compound  symmetry  system  method  remark  result
Ta2AlC  #194  vacancy-mediated migration of Ti, begun from Ti on an Al site and an Al vacancy, lowest pair configuration with Ti relocated to an Ta site  DFT (r2SCAN)  -  local magnetic moment on Ti in the most stable configuration 0 Bohr magnetons; defect relaxation volume in the ground state 2.3 Å³; d_min(Ti-C) in the lowest-energy configuration 2.12 Å
surface-hydroxylated m-ZrO2(-111) (4.5 OH_br/nm²)  -  Cl atom (in ClH2Si; bonded to Si, and to Zr of the surface) of the adsorbed product of the step O-H* + SiH2Cl2 → O-SiH2Cl* + HCl, surface coverage 0.75 nm⁻²  HSE06 ΔSCF on r²SCAN+rVV10 geometries  not checked against measurements; the product may have lower forms  ΔBE(Cl 2p3/2) vs. Cl bonded to Si in SiH2Cl2(g) -3.08 eV